Calculated properties

Compound & Symmetry & Theory & Remark & Highest Γ-point phonon frequency [cm-1] \\
\hline
tetragonal Zr2Mn & I4/mmm, No. 139 & LDA & without LO-TO splitting & 218 \\
monoclinic NbSBr2 & C2, No. 5 & MACE-MPA-0+D3(BJ) (machine-learned potential) & without LO-TO splitting & 372 \\
cubic WNi7 & Fm-3m, No. 225 & MEAM (force field) & without LO-TO splitting & 354 \\
V7Rh & Im-3m & PET-OMAD-S (machine-learned potential) & without LO-TO splitting & 294 \\